Task: estimate the vdW-DF-C09 result for Ba2RuRhGe2 [P-4m2].
Answer: mean density of states in a window of roughly ±0.2 eV centred on E_F 0.567 states/eV per atom, isotropic shear modulus μ (Hill approximation) 25.09 GPa, Hill-averaged Young's modulus 62.80 GPa, C11 125.8 GPa, C12 45.91 GPa and C13 21.29 GPa

Task: estimate the HSE06 result for SrZn2AlSi [I4mm].
Answer: theoretical bandgap 0.00 eV

Task: estimate the r²SCAN+D3(BJ) result for HfSnS₄ (hafnium tin sulfide) [Cm, No. 8].
Answer: lattice parameter a 6.310 Å, lattice parameter b 3.646 Å, lattice constant c 11.91 Å, mass density 5.156 g/cc, mean nearest-neighbour (NN) spacing 2.553 Å and avg. distance from S to its 3 NNs 2.554 Å

Q: What does r²SCAN+D3(BJ)-ATM give for AlGaSe₅ (aluminum gallium selenide) [I4̄, No. 82]?
A: The low-frequency dielectric constant is 22.5.

Task: estimate the PET-OMat-S+D3(BJ) (machine-learned potential) result for InGa₂AlSb₄ (indium gallium aluminum antimonide) [I4̄, No. 82].
Answer: atomic volume 30.3 Å³/atom

Task: estimate the HSE06 result for ZrPtGe (zirconium platinum germanide) [P6₃mc, No. 186].
Answer: formation energy from the elements -1.14 eV/atom

Q: What does PBEsol give for HfNi₆Ge (hafnium nickel germanide) [P6̄m2, No. 187]?
A: The atomic volume is 11.7 Å³/atom.

Task: estimate the HSE06 result for intermetallic MnPtNi₄ [P2/m, No. 10].
Answer: total magnetic moment per atom 1.32 μ_B/atom